Simulation summary

Within one-shot HSE06 on r2SCAN+rVV10 orbitals and geometries, an unsupported 8-cation-layer ZrO₂ (100) slab cleaved from the tetragonal P42/nmc phase (indexed in a 3.6 × 3.6 × 5.2 Å basis, double-sided replacement of oxygen with NH, 3 per side per 37 Å² cell) (remark: not checked against measurements; it may have no barrier to the lower form; rough, as the bare film leaves this phase; only metastable) is found to have a total-energy change per substitution of NH for O on the bare film, with uptake of NH₃ and release of H₂O (negative when energetically favoured) of 1.118 eV.
Within ωB97M-V//PBE0-D3(BJ), the gas-phase reaction Hf(nPr)4 → Hf(nPr)3 + nPr (remark: not checked against measurements) is found to have a bond dissociation enthalpy, ΔH_298 of 328.1 kJ mol⁻¹, a ΔG (298 K, 1 bar) of 267 kJ mol⁻¹, a ΔG (500 K, 1 bar) of 225 kJ mol⁻¹ and a ΔG (700 K, 1 bar) of 182 kJ mol⁻¹.
(101̄1)[12̄10] STGB in hcp Re was studied in PBEsol (remark: not checked against measurements), where its W_sep (work of separation) equals 7.05 J/m2.
the perovskite polymorph of BaSnO₃ ((111) layer biaxially strained by -2%, C2/c space group, pseudocubic axes a, b, c sorted from shortest to longest) was studied in LDA (remark: the same calculation in PBEsol on the r2SCAN+rVV10 structure missed its lab check; its symmetry isn't settled), where its ion-clamped dielectric constant in the a direction equals 4.68, its high-frequency dielectric constant along b equals 4.68 and its optical permittivity ε_∞ along c equals 4.67.
Within harmonic transition-state theory on r2SCAN+rVV10//rev-vdW-DF2, the reaction CH2CH* → CH2* + CH* on Ru(0001) (remark: the same calculation in rev-vdW-DF2 missed its lab check on barriers) is found to have a log10(k_f/s⁻¹) at 200 °C of 2.9, a log10(k_f/s⁻¹) at 300 °C of 4.8, a log10(k_f/s⁻¹) at 400 °C of 6.1 and a log10 of the reverse rate coefficient in s⁻¹ per surface site at 300 °C, for unit coverages of the reacting species of -0.3.
CH₃CO* → CH₃* + CO* on W(110) was studied in optB88-vdW//rev-vdW-DF2 (remark: not checked against measurements), where its energy change of the surface reaction, each species adsorbed on its own equals 0.16 eV.
Within HSE06, La on Hf's site next to a vacancy of O in monoclinic HfO2 (P21/c) (on the O site with 3 Hf neighbours at a mean 2.08 Å, net spin 0 μB at charge -1 and 1 μB at charge -2) (remark: such barriers missed their lab check, and real ones can be far lower) is found to have a ΔE_b for electron capture, q = -1 (classical, from potential energy curves along the configuration coordinate) of 0.10 eV.
Within HSE06 on r2SCAN geometries, an O atom (bonded to 1 Ga and 2 Zn; to 1 In, 1 Ga and 2 Zn without the defect; 3.35 Å from the defect) at interstitial H (charge -1; as a hydroxyl; nearest metals Zn at 2.4 Å, In at 2.7 Å, In at 2.8 Å, Zn at 2.9 Å and In at 2.9 Å) in amorphous InGaZnO4 of low density (4.75 g/cm³) (remark: such values missed their lab check; a learned potential made the glass; metals trap two of the electrons, and in HSE06 such forms are almost never as stable as charge +1; includes a lasting rearrangement of the glass; the sign means little, as η is near 1) is found to have a ¹⁷O quadrupole coupling constant (C_Q) of -4.17 MHz.